Formula & Space group & System & Theory & Remark & Result \\
\hline
rutile titania & P4₂/mnm, #136 & Ru-on-Ti substitution, charge +3, spin 1/2, about Cs symmetry, nucleus: Ti with 6 O at 1.84 to 2.11 Å, 3.09 Å from the atom with the most spin, mean of 2 alike & r2SCAN on HSE06 geometries & hardly checked against measurements for such a metal; in a test radical the isotropic part was over 25% off the all-electron value & ⁴⁷Ti isotropic hyperfine coupling constant -11.6 MHz; axial component of the ⁴⁷Ti hyperfine tensor, (A∥ − a_iso)/2 -1.78 MHz \\
orthorhombic hafnia & Pca2₁, #29 & complex formed by a F-on-O substitution and a Ti-on-Hf substitution, charge +2, spin 1/2, on the O site with 3 Hf at a mean 2.10 Å, about C1 symmetry, nucleus: Ti with 6 O at 1.88 to 2.10 Å and 1 F at 2.47 Å, part of the defect, 2.1 Å from the atom with the most spin & PBEsol on HSE06 geometries & transition-metal guests' couplings missed their lab check; much of the isotropic part may be the PAW potential's error; the electron may be partly the host's own; the orbital term is left out, and may be large & ⁴⁷Ti isotropic hyperfine coupling constant 3.39 MHz \\
tetragonal SrTiO3 & I4/mcm & Re on Ti's site, charge 0, spin 3/2, about C4h symmetry, nucleus: Ti with 6 O at 1.93 to 1.96 Å, 3.92 Å from the atom with the most spin, mean of 6 alike & HSE06 hybrid DFT & hardly checked against measurements for such a metal; much of the isotropic part may be the PAW potential's error; some of the distortion may be the host's own; the orbital term is left out, and may be large & ⁴⁷Ti isotropic hyperfine coupling constant 1.17 MHz \\